Relaxed structures from a DFT study of an O vacancy near the interface of GeO2 on Ge(001)

They can include metastable forms and reference structures, such as a clean host or a free molecule. Learned potentials proposed many of the starting structures, and made any amorphous part.

A reaction's end (FGe124H7O62), relaxed in r2SCAN:
194
Lattice="11.3532 0 0 0 11.3532 0 0.4811 -0.3806 28.5721" pbc="T T T"
O 4.992 4.831 0.122
H 4.334 9.268 0.058
O 5.779 0.608 0.57
O 3.148 2.83 0.835
O 8.565 8.23 0.798
H 11.15 5.428 1.03
Ge 7.21 1.377 1.306
Ge 2.016 7.419 1.295
Ge 9.744 9.48 1.315
Ge 1.957 1.649 1.444
Ge 4.271 4.026 1.526
Ge 10.179 4.357 1.52
Ge 3.849 9.155 1.484
Ge 7.443 7.109 1.667
Ge 0.184 8.397 2.655
Ge 3.045 11.171 2.7
Ge 8.588 11.19 2.654
Ge 0.169 2.747 2.759
Ge 5.913 2.786 2.834
Ge 2.935 5.628 2.761
Ge 5.723 8.351 2.861
Ge 8.739 5.589 3.023
Ge 10.06 1.258 4.091
Ge 1.516 9.875 4.148
Ge 4.484 1.249 4.155
Ge 1.542 4.19 4.2
Ge 7.175 9.857 4.175
Ge 7.256 4.165 4.319
Ge 4.39 6.903 4.284
Ge 10.21 7.043 4.265
Ge 3.016 2.717 5.535
Ge 8.702 2.684 5.605
Ge 2.953 8.418 5.583
Ge 8.671 8.453 5.569
Ge 0.106 11.25 5.59
Ge 5.81 5.54 5.716
Ge 0.194 5.581 5.689
Ge 5.845 11.251 5.663
Ge 1.565 1.324 6.97
Ge 10.098 4.132 7.034
Ge 7.269 7.02 7.014
Ge 4.395 9.815 7.02
Ge 10.064 9.839 7.046
Ge 7.282 1.302 7.062
Ge 4.394 4.093 7.069
Ge 1.603 6.998 7.079
Ge 2.973 -0.101 8.4
Ge 0.178 2.725 8.44
Ge 8.667 5.574 8.414
Ge 5.837 8.41 8.442
Ge 8.676 -0.107 8.496
Ge 5.845 2.704 8.468
Ge 3.008 5.556 8.486
Ge 0.141 8.404 8.453
Ge 7.262 4.169 9.844
Ge 1.588 9.826 9.838
Ge 4.389 1.288 9.85
Ge 10.125 1.313 9.885
Ge 1.575 4.13 9.893
Ge 4.45 6.979 9.885
Ge 10.073 6.969 9.864
Ge 7.236 9.821 9.894
Ge 0.2 -0.13 11.277
Ge 5.772 -0.127 11.283
Ge 3.013 2.709 11.304
Ge 8.704 2.783 11.25
Ge 5.847 5.54 11.3
Ge 11.496 5.557 11.284
Ge 3.019 8.427 11.265
Ge 8.658 8.383 11.296
Ge 7.195 1.387 12.569
Ge 1.595 6.99 12.644
Ge 1.629 1.249 12.726
Ge 4.416 4.142 12.74
Ge 10.109 4.151 12.748
Ge 7.236 6.959 12.727
Ge 10.129 9.8 12.67
Ge 4.383 9.826 12.776
Ge 8.629 -0.042 13.868
Ge 5.838 2.705 14.143
Ge 11.579 2.68 14.095
Ge 2.967 5.584 14.106
Ge 11.584 8.376 14.111
Ge 8.684 5.592 14.16
Ge 5.782 8.354 14.15
Ge 2.998 -0.121 14.285
Ge 7.324 9.852 15.293
Ge 10.063 1.233 15.358
Ge 1.642 4.095 15.53
Ge 7.258 4.144 15.546
Ge 4.277 7.007 15.636
Ge 10.195 6.951 15.555
Ge 4.524 1.257 15.681
Ge 1.553 9.759 15.713
Ge 9.178 8.934 16.543
Ge 10.899 10.762 16.713
Ge 8.935 2.858 16.768
Ge 11.351 5.251 16.902
Ge 5.661 5.434 16.878
Ge 6.045 11.103 16.894
Ge 3.351 3.026 16.986
O 10.062 4.103 17.28
Ge 2.934 8.387 17.281
O 4.521 4.249 17.567
H 6.925 0.579 17.826
O 8.393 8.768 18.146
O 6.5 6.385 18.155
O 10.864 0.188 18.326
O 8.459 2.137 18.321
H 0.548 5.608 18.263
Ge 4.696 9.705 18.363
O 2.544 2.485 18.468
O 2.087 7.427 18.594
O 4 11.081 19.225
O 10.681 7.498 19.35
O 6.876 3.966 19.627
Ge 9.225 8.437 19.635
O 5.462 8.671 19.611
Ge 6.373 7.188 19.693
O 1.124 9.747 19.7
Ge 8.342 3 19.829
Ge 0.967 8.009 19.823
Ge 11.111 10.831 19.893
O 9.799 3.913 20.105
Ge 2.698 2.895 20.165
O 3.981 4.06 20.365
O 7.908 7.662 20.51
O 9.723 9.897 20.457
O 1.27 3.76 20.65
Ge 5.622 4.392 20.795
Ge 4.072 0.166 20.909
O 5.686 6.148 20.94
O 11.485 0.768 20.965
O 2.884 1.434 21.105
O 5.651 0.846 21.19
O 8.15 1.904 21.171
Ge 11.03 3.872 21.343
O 1.228 7.59 21.496
H 7.454 8.99 21.528
O 3.747 10.048 21.779
F 7.108 9.738 21.993
Ge 6.675 1.897 22.119
O 10.865 5.433 22.061
O 6.043 3.539 22.261
O 10.683 2.749 22.628
Ge 11.213 1.088 22.666
Ge 11.717 6.747 22.788
Ge 4.58 9.305 23.141
O 10.042 -0.038 23.242
O 10.351 7.588 23.547
O 3.379 2.846 23.603
O 1.263 0.967 23.703
O 7.077 1.432 23.729
O 7.599 6.542 23.695
Ge 5.983 7.317 23.756
O 1.605 6.299 23.939
H 3.876 3.573 23.999
O 4.603 6.169 24.012
O 3.194 8.648 24.046
O 5.105 10.755 24.008
Ge 6.598 0.016 24.627
Ge 2.078 2.236 24.592
Ge 9.161 6.766 24.578
Ge 3.111 6.979 24.565
O 7.973 10.293 24.726
Ge 9.562 -0.306 24.914
O 0.975 3.559 24.874
O 10.015 5.291 25.044
O 5.986 8.292 25.247
O 10.549 9.761 25.539
H 9.568 0.954 25.753
Ge 11.196 4.341 25.937
O 2.785 1.501 26.013
O 8.717 7.634 26.047
O 6.375 0.64 26.251
O 3.026 6.768 26.302
O 1.727 10.137 26.541
Ge 7.082 8.029 26.564
O 10.335 3.034 26.745
Ge 11.523 9.447 26.926
O 11.743 7.725 27.019
Ge 2.65 0.147 27.091
O 0.813 5.106 27.191
O 6.373 6.623 27.313
Ge 1.693 6.621 27.451
O 4.189 10.783 27.506
O 6.915 9.462 27.564
Ge 5.933 10.938 27.558
O 8.101 4.363 27.655
Ge 9.349 3.239 28.192
O 10.76 9.958 28.424
O 1.759 0.673 28.505
O 8.608 1.662 28.512
Ge 6.934 5.416 28.453

A reaction's end (FGe124H7O62), relaxed in r2SCAN:
194
Lattice="11.3532 0 0 0 11.3532 0 0.4811 -0.3806 28.5721" pbc="T T T"
O 4.989 4.835 0.118
H 4.341 9.27 0.058
O 5.78 0.597 0.57
O 3.151 2.825 0.83
O 8.57 8.226 0.793
H 11.149 5.423 1.021
Ge 7.21 1.371 1.305
Ge 2.021 7.42 1.288
Ge 9.75 9.475 1.314
Ge 1.962 1.645 1.447
Ge 4.272 4.024 1.52
Ge 10.179 4.354 1.52
Ge 3.853 9.155 1.484
Ge 7.445 7.107 1.661
Ge 0.188 8.392 2.653
Ge 3.048 11.169 2.704
Ge 8.591 11.186 2.651
Ge 0.17 2.744 2.757
Ge 5.914 2.783 2.83
Ge 2.936 5.626 2.756
Ge 5.726 8.348 2.86
Ge 8.739 5.588 3.021
Ge 10.062 1.255 4.089
Ge 1.517 9.871 4.148
Ge 4.486 1.248 4.156
Ge 1.543 4.189 4.199
Ge 7.178 9.854 4.174
Ge 7.257 4.163 4.316
Ge 4.391 6.9 4.281
Ge 10.211 7.04 4.264
Ge 3.016 2.715 5.534
Ge 8.702 2.682 5.603
Ge 2.954 8.414 5.583
Ge 8.671 8.45 5.57
Ge 0.106 11.247 5.589
Ge 5.809 5.537 5.714
Ge 0.194 5.577 5.688
Ge 5.847 11.248 5.662
Ge 1.565 1.321 6.97
Ge 10.097 4.129 7.033
Ge 7.267 7.017 7.013
Ge 4.396 9.812 7.019
Ge 10.063 9.837 7.046
Ge 7.281 1.3 7.062
Ge 4.393 4.091 7.068
Ge 1.602 6.996 7.078
Ge 2.973 -0.103 8.399
Ge 0.176 2.722 8.44
Ge 8.664 5.571 8.413
Ge 5.835 8.407 8.444
Ge 8.675 -0.109 8.497
Ge 5.843 2.701 8.468
Ge 3.006 5.554 8.485
Ge 11.494 8.402 8.452
Ge 7.26 4.166 9.844
Ge 1.587 9.823 9.837
Ge 4.388 1.286 9.85
Ge 10.123 1.311 9.886
Ge 1.572 4.129 9.894
Ge 4.446 6.977 9.886
Ge 10.069 6.968 9.863
Ge 7.235 9.819 9.895
Ge 0.197 -0.134 11.277
Ge 5.77 -0.129 11.284
Ge 3.009 2.707 11.304
Ge 8.701 2.78 11.253
Ge 5.845 5.538 11.299
Ge 11.489 5.555 11.283
Ge 3.013 8.423 11.268
Ge 8.659 8.382 11.298
Ge 7.196 1.381 12.573
Ge 1.581 6.991 12.646
Ge 1.621 1.247 12.726
Ge 4.413 4.141 12.736
Ge 7.236 6.957 12.727
Ge 10.131 9.798 12.677
Ge 10.104 4.151 12.751
Ge 4.381 9.822 12.774
Ge 8.63 -0.046 13.876
Ge 5.838 2.706 14.139
Ge 11.569 2.676 14.097
Ge 2.955 5.581 14.096
Ge 5.783 8.352 14.148
Ge 11.577 8.374 14.131
Ge 8.681 5.596 14.166
Ge 2.991 -0.128 14.279
Ge 7.329 9.843 15.299
Ge 10.06 1.229 15.372
Ge 1.628 4.097 15.524
Ge 7.252 4.147 15.546
Ge 4.269 7.002 15.617
Ge 10.18 6.957 15.581
Ge 4.518 1.252 15.662
Ge 1.557 9.762 15.728
Ge 9.17 8.943 16.586
Ge 10.897 10.759 16.732
Ge 8.926 2.861 16.772
Ge 11.345 5.25 16.908
Ge 5.639 5.433 16.865
Ge 6.043 11.11 16.877
Ge 3.34 3.013 16.96
O 10.063 4.093 17.291
Ge 2.954 8.382 17.282
O 4.512 4.228 17.544
H 6.92 0.594 17.805
O 6.419 6.416 18.138
O 8.404 8.855 18.2
O 8.435 2.159 18.333
H 0.554 5.595 18.268
O 10.836 0.164 18.354
Ge 4.73 9.696 18.358
O 2.549 2.453 18.45
O 2.11 7.414 18.586
O 4.04 11.091 19.217
O 10.701 7.525 19.31
O 6.852 3.999 19.627
O 5.548 8.721 19.615
Ge 6.412 7.201 19.697
Ge 9.221 8.418 19.682
O 1.159 9.743 19.687
Ge 8.324 3.043 19.827
Ge 0.98 8.005 19.804
Ge 11.125 10.797 19.912
Ge 2.698 2.914 20.13
O 9.783 3.941 20.114
O 3.944 4.119 20.31
O 8.004 7.425 20.428
O 9.765 9.857 20.526
O 1.251 3.737 20.617
Ge 5.579 4.442 20.766
Ge 4.071 0.16 20.899
O 5.65 6.187 20.935
O 11.551 0.734 20.972
O 2.98 1.495 21.12
O 8.114 1.951 21.178
O 5.722 0.722 21.255
Ge 11.026 3.874 21.339
H 6.638 10.756 21.436
O 1.242 7.582 21.478
F 7.05 9.986 21.823
O 3.75 10.054 21.781
Ge 6.651 1.949 22.136
O 10.888 5.424 22.08
O 5.936 3.542 22.229
O 10.684 2.731 22.605
Ge 11.251 1.083 22.66
Ge 0.393 6.748 22.782
Ge 4.603 9.316 23.143
O 10.073 -0.031 23.243
O 3.402 2.873 23.634
O 10.391 7.587 23.559
O 1.307 0.98 23.69
O 7.041 1.488 23.747
O 7.625 6.533 23.687
Ge 6.023 7.331 23.725
O 1.645 6.294 23.92
H 3.89 3.603 24.035
O 4.641 6.184 23.986
O 3.222 8.651 24.044
O 5.101 10.776 24.015
Ge 6.595 0.044 24.628
Ge 2.094 2.249 24.603
Ge 9.184 6.769 24.571
Ge 3.146 6.978 24.552
O 7.972 10.323 24.68
Ge 9.565 -0.294 24.905
O 0.963 3.553 24.865
O 10.015 5.286 25.05
O 6.013 8.298 25.224
O 10.527 9.765 25.548
H 9.563 0.966 25.745
Ge 11.201 4.342 25.94
O 2.789 1.519 26.032
O 8.73 7.636 26.038
O 6.388 0.646 26.26
O 3.053 6.758 26.289
O 1.718 10.159 26.512
Ge 7.093 8.025 26.552
O 10.344 3.035 26.753
Ge 11.528 9.448 26.915
O 11.768 7.728 26.984
Ge 2.655 0.149 27.089
O 0.832 5.108 27.182
O 6.38 6.619 27.299
Ge 1.713 6.624 27.435
O 4.194 10.772 27.485
O 6.924 9.459 27.55
Ge 5.937 10.931 27.555
O 8.099 4.355 27.654
Ge 9.349 3.235 28.195
Ge 6.934 5.416 28.446
O 10.779 9.945 28.424
O 1.768 0.653 28.512
O 8.609 1.656 28.51

A reaction's end (FGe124H7O62), relaxed in r2SCAN:
194
Lattice="11.3532 0 0 0 11.3532 0 0.4811 -0.3806 28.5721" pbc="T T T"
O 5.044 4.85 0.066
H 4.414 9.255 0.083
O 5.846 0.5 0.644
O 3.181 2.849 0.794
O 8.567 8.254 0.795
H 11.123 5.463 1.044
Ge 7.234 1.382 1.34
Ge 2.056 7.491 1.298
Ge 9.762 9.49 1.299
Ge 1.975 1.683 1.412
Ge 4.3 4.059 1.473
Ge 3.889 9.201 1.499
Ge 10.177 4.389 1.575
Ge 7.438 7.129 1.643
Ge 2.962 5.66 2.725
Ge 0.199 8.426 2.651
Ge 3.057 11.213 2.69
Ge 8.632 11.211 2.66
Ge 0.198 2.775 2.759
Ge 5.917 2.817 2.82
Ge 5.743 8.373 2.872
Ge 8.722 5.627 3.038
Ge 4.491 1.285 4.148
Ge 10.09 1.286 4.095
Ge 1.529 9.909 4.141
Ge 1.571 4.226 4.184
Ge 7.202 9.881 4.171
Ge 7.254 4.187 4.322
Ge 4.401 6.922 4.278
Ge 10.215 7.075 4.261
Ge 3.028 2.75 5.53
Ge 5.854 -0.075 5.649
Ge 8.711 2.708 5.599
Ge 2.961 8.442 5.573
Ge 8.684 8.482 5.573
Ge 0.123 11.276 5.594
Ge 0.204 5.605 5.671
Ge 5.81 5.561 5.718
Ge 1.576 1.358 6.965
Ge 10.106 4.161 7.025
Ge 7.272 7.046 7.005
Ge 4.401 9.843 7.01
Ge 10.071 9.869 7.046
Ge 7.285 1.328 7.055
Ge 4.394 4.12 7.071
Ge 1.603 7.026 7.068
Ge 2.976 -0.071 8.392
Ge 0.182 2.752 8.434
Ge 8.667 5.602 8.405
Ge 5.84 8.437 8.434
Ge 11.494 8.428 8.447
Ge 8.675 -0.082 8.491
Ge 5.845 2.729 8.463
Ge 3.003 5.583 8.479
Ge 4.39 1.315 9.846
Ge 7.259 4.198 9.833
Ge 1.58 9.858 9.826
Ge 10.124 1.339 9.873
Ge 1.573 4.159 9.891
Ge 4.444 7.01 9.871
Ge 10.063 7.001 9.859
Ge 7.236 9.845 9.893
Ge 8.697 2.803 11.231
Ge 3.011 8.46 11.245
Ge 5.767 -0.105 11.277
Ge 11.535 -0.111 11.275
Ge 3.01 2.733 11.302
Ge 5.842 5.574 11.286
Ge 11.479 5.583 11.271
Ge 8.657 8.415 11.306
Ge 7.204 1.4 12.556
Ge 1.567 7.038 12.612
Ge 1.613 1.266 12.714
Ge 4.418 4.174 12.727
Ge 10.088 4.172 12.728
Ge 7.22 6.993 12.726
Ge 10.115 9.837 12.703
Ge 4.368 9.851 12.763
Ge 8.603 -0.01 13.915
Ge 2.938 5.631 14.047
Ge 5.859 2.726 14.114
Ge 11.545 2.69 14.067
Ge 8.663 5.608 14.144
Ge 5.762 8.392 14.148
Ge 11.584 8.405 14.13
Ge 2.974 -0.11 14.275
Ge 7.27 9.889 15.342
Ge 10.058 1.268 15.399
Ge 1.599 4.145 15.442
Ge 7.265 4.15 15.548
Ge 10.162 6.971 15.537
Ge 4.515 1.287 15.621
Ge 4.235 7.036 15.591
Ge 1.556 9.781 15.76
Ge 9.145 8.947 16.547
Ge 10.863 10.758 16.734
Ge 8.963 2.913 16.828
Ge 3.318 3.067 16.839
Ge 5.61 5.447 16.786
Ge 5.991 -0.174 16.939
Ge 11.351 5.291 16.868
Ge 2.977 8.416 17.324
O 10.112 4.128 17.379
O 4.444 4.291 17.51
H 6.907 0.697 17.797
O 6.445 6.487 17.968
H 0.657 5.709 18.16
O 8.439 8.837 18.178
O 2.491 2.408 18.262
O 10.671 0.086 18.376
O 8.476 2.175 18.372
Ge 4.712 9.753 18.465
O 2.147 7.481 18.662
O 10.735 7.457 19.33
O 3.842 10.948 19.429
O 6.589 3.839 19.457
Ge 6.372 7.161 19.582
Ge 9.21 8.29 19.644
O 5.637 8.754 19.619
O 1.048 9.775 19.742
Ge 8.111 3.023 19.847
Ge 2.405 2.939 19.919
Ge 0.975 8.031 19.857
Ge 10.952 10.745 19.947
O 0.87 3.718 20.157
O 3.647 4.098 20.284
O 9.405 4.091 20.306
O 7.995 7.223 20.273
Ge 5.328 4.395 20.563
O 5.362 6.128 20.566
O 9.658 9.716 20.573
Ge 3.729 0.294 21.015
O 11.254 0.738 20.973
O 2.542 1.558 20.96
O 7.85 1.915 21.173
Ge 10.87 3.93 21.24
O 5.354 0.822 21.409
O 1.253 7.665 21.547
O 10.978 5.469 22.003
Ge 6.388 2.012 22.142
O 5.773 3.663 22.107
O 3.176 10.556 22.241
F 6.595 7.422 22.426
H 5.417 9.087 22.393
O 10.758 2.834 22.59
Ge 11.13 1.134 22.666
Ge 0.479 6.719 22.82
Ge 4.339 9.691 23.242
O 9.87 0.146 23.305
O 3.413 2.63 23.516
O 1.142 0.925 23.743
O 10.485 7.46 23.713
O 6.798 1.651 23.786
H 3.822 3.465 23.775
O 1.803 6.218 23.863
O 4.721 6.034 24.018
Ge 6.334 6.746 23.976
O 3.294 8.601 24.125
O 7.851 5.906 24.227
O 4.946 10.85 24.427
Ge 2.119 2.114 24.568
Ge 3.259 6.927 24.565
Ge 6.483 0.232 24.748
O 7.855 10.488 24.736
Ge 9.393 6.608 24.822
Ge 9.487 -0.209 24.979
O 1.178 3.517 24.988
O 6.221 8.162 25
O 10.305 5.222 25.306
O 10.543 9.851 25.497
H 9.527 0.988 25.902
O 2.858 1.37 25.959
Ge 11.456 4.231 26.141
O 8.856 7.706 26.103
O 3.148 6.746 26.301
O 6.39 0.803 26.406
Ge 7.165 8.055 26.477
O 1.757 10.058 26.573
O 10.529 2.958 26.921
O 11.8 7.668 26.878
Ge 11.514 9.397 26.856
Ge 2.659 0.089 27.103
O 6.456 6.617 27.188
O 1.071 5.061 27.343
O 6.881 9.481 27.429
Ge 1.804 6.671 27.453
O 8.188 4.376 27.632
O 4.2 10.779 27.595
Ge 5.936 10.973 27.598
Ge 9.392 3.235 28.251
Ge 6.987 5.437 28.385
O 10.77 9.892 28.367
O 1.762 0.691 28.482
O 8.603 1.675 28.528

A reaction's end (FGe124H7O62), relaxed in r2SCAN:
194
Lattice="11.3532 0 0 0 11.3532 0 0.4811 -0.3806 28.5721" pbc="T T T"
O 4.988 4.809 0.121
H 4.314 9.284 0.062
O 5.741 0.632 0.571
O 3.135 2.823 0.837
O 8.555 8.22 0.799
H 11.138 5.421 1.035
Ge 7.185 1.377 1.313
Ge 2.002 7.423 1.287
Ge 9.731 9.475 1.315
Ge 1.95 1.639 1.452
Ge 4.258 4.019 1.529
Ge 10.166 4.351 1.527
Ge 3.837 9.155 1.49
Ge 7.434 7.101 1.675
Ge 0.172 8.395 2.656
Ge 3.037 11.168 2.712
Ge 8.569 11.185 2.651
Ge 0.157 2.739 2.76
Ge 5.898 2.785 2.845
Ge 2.92 5.628 2.754
Ge 5.712 8.346 2.862
Ge 8.731 5.584 3.032
Ge 10.046 1.251 4.09
Ge 4.474 1.245 4.165
Ge 1.532 4.186 4.198
Ge 1.504 9.87 4.154
Ge 7.165 9.851 4.177
Ge 7.246 4.162 4.326
Ge 4.376 6.898 4.283
Ge 10.203 7.04 4.269
Ge 3.005 2.714 5.538
Ge 8.693 2.678 5.608
Ge 2.943 8.412 5.586
Ge 8.661 8.449 5.572
Ge 0.093 11.246 5.592
Ge 5.797 5.537 5.717
Ge 0.187 5.575 5.69
Ge 5.837 11.245 5.668
Ge 1.554 1.32 6.971
Ge 10.09 4.126 7.035
Ge 7.258 7.016 7.015
Ge 4.387 9.809 7.023
Ge 10.054 9.834 7.049
Ge 7.274 1.296 7.066
Ge 4.384 4.089 7.071
Ge 1.595 6.992 7.081
Ge 2.964 -0.105 8.399
Ge 0.17 2.721 8.443
Ge 8.658 5.57 8.413
Ge 5.828 8.405 8.446
Ge 8.668 -0.113 8.5
Ge 5.837 2.699 8.469
Ge 3 5.551 8.488
Ge 11.486 8.399 8.453
Ge 4.382 1.283 9.85
Ge 7.255 4.164 9.844
Ge 1.581 9.82 9.837
Ge 10.118 1.308 9.887
Ge 1.569 4.125 9.896
Ge 4.441 6.974 9.887
Ge 10.063 6.964 9.864
Ge 7.23 9.814 9.898
Ge 0.194 -0.137 11.278
Ge 5.763 -0.134 11.282
Ge 3.007 2.703 11.306
Ge 8.697 2.778 11.251
Ge 5.842 5.536 11.3
Ge 11.487 5.554 11.282
Ge 3.009 8.421 11.267
Ge 8.655 8.378 11.301
Ge 7.191 1.376 12.565
Ge 1.579 6.991 12.646
Ge 1.623 1.239 12.726
Ge 4.411 4.139 12.737
Ge 10.104 4.148 12.746
Ge 7.232 6.952 12.729
Ge 10.13 9.794 12.678
Ge 4.376 9.818 12.776
Ge 8.626 -0.048 13.869
Ge 5.835 2.696 14.133
Ge 11.574 2.674 14.089
Ge 2.955 5.583 14.096
Ge 5.778 8.349 14.149
Ge 11.581 8.374 14.135
Ge 8.684 5.59 14.161
Ge 2.987 -0.136 14.288
Ge 7.323 9.845 15.292
Ge 10.066 1.224 15.356
Ge 1.631 4.096 15.519
Ge 7.262 4.128 15.531
Ge 4.263 7.005 15.626
Ge 10.18 6.953 15.573
Ge 4.517 1.248 15.665
Ge 1.56 9.752 15.749
Ge 9.164 8.938 16.57
Ge 10.891 10.759 16.728
Ge 8.94 2.851 16.763
Ge 5.653 5.423 16.831
Ge 11.348 5.251 16.902
Ge 6.047 11.111 16.878
Ge 3.346 3.018 16.958
O 10.062 4.099 17.281
Ge 2.963 8.38 17.323
O 4.532 4.227 17.538
H 6.932 0.6 17.794
O 6.483 6.408 18.084
O 8.388 8.827 18.182
O 10.803 0.192 18.336
O 8.472 2.133 18.323
H 0.567 5.602 18.257
O 2.544 2.475 18.447
Ge 4.75 9.704 18.381
O 2.138 7.418 18.649
O 10.726 7.553 19.226
O 4.061 11.092 19.237
O 6.927 3.998 19.594
Ge 6.478 7.203 19.627
Ge 9.252 8.418 19.646
O 5.598 8.713 19.62
O 1.15 9.786 19.602
Ge 8.383 3.011 19.821
Ge 0.977 8.055 19.814
Ge 11.117 10.825 19.89
Ge 2.714 2.916 20.13
O 9.839 3.917 20.095
O 3.995 4.093 20.294
O 8.032 7.439 20.427
O 9.757 9.868 20.495
O 1.299 3.784 20.638
Ge 5.641 4.38 20.723
O 5.671 6.153 20.839
Ge 4.104 0.184 20.917
O 11.537 0.761 20.955
O 2.965 1.493 21.11
O 8.165 1.937 21.179
O 5.724 0.751 21.254
Ge 11.064 3.902 21.339
H 4.309 6.756 21.251
F 3.531 7.238 21.544
O 0.967 7.847 21.542
O 3.703 10.094 21.795
O 10.895 5.469 22.035
Ge 6.687 1.914 22.123
O 6.016 3.541 22.205
O 10.726 2.764 22.613
Ge 11.265 1.105 22.65
Ge 11.681 6.808 22.797
Ge 4.539 9.334 23.142
O 10.089 -0.017 23.224
O 3.404 2.895 23.645
O 10.325 7.587 23.622
O 1.314 0.994 23.689
O 7.058 1.498 23.754
O 7.587 6.547 23.766
Ge 6.008 7.382 23.812
O 1.615 6.339 23.89
O 4.638 6.225 24.047
O 5.104 10.799 23.976
H 3.897 3.614 24.061
O 3.211 8.701 24.125
Ge 3.11 7.006 24.545
Ge 6.588 0.051 24.619
Ge 2.095 2.263 24.609
Ge 9.15 6.758 24.642
O 7.96 10.318 24.588
Ge 9.544 -0.289 24.873
O 0.971 3.569 24.891
O 9.987 5.265 25.072
O 6.011 8.36 25.295
O 10.489 9.778 25.554
H 9.503 0.968 25.716
O 2.786 1.525 26.036
Ge 11.185 4.332 25.959
O 8.716 7.626 26.113
O 6.411 0.625 26.262
O 3.006 6.746 26.279
O 1.688 10.174 26.503
Ge 7.082 8.034 26.62
O 10.335 3.017 26.766
Ge 11.501 9.461 26.914
O 11.74 7.741 26.982
Ge 2.644 0.147 27.085
O 0.788 5.119 27.209
O 6.347 6.627 27.339
Ge 1.681 6.632 27.436
O 4.188 10.762 27.455
O 6.935 9.474 27.612
Ge 5.927 10.933 27.565
O 8.097 4.366 27.654
Ge 9.335 3.234 28.202
O 10.757 9.952 28.428
O 1.766 0.642 28.516
O 8.586 1.661 28.519
Ge 6.923 5.406 28.462
